Calculated properties

With HSE06 on r2SCAN geometries, we obtain for a Zn atom (bonded to 5 O; 3.66 Å from the defect) at an O vacancy (charge +2; the missing O was bonded to 2 In and 1 Zn; nearest metals In at 2.2 Å, In at 2.4 Å, Zn at 2.6 Å, Zn at 3.7 Å and Zn at 3.7 Å) in low-density a-InGaZnO4 (ρ = 5.53 g/cm³) (remark: such values missed their lab check; a learned potential made the glass; the sign means little, as η is near 1) a ⁶⁷Zn quadrupole coupling C_Q (eQV_zz/h) of 11.7 MHz.